First-principles data

MoRu3 (P6_3/mmc)
functional: HSE06 hybrid DFT
energy of formation: -0.1 eV/atom

Cd4MnSe2Te3 (Imm2)
functional: vdW-DF2
remark: not the ground state; doubtful: it includes the strain energy of another functional's geometry
energy of formation: -0.4 eV/atom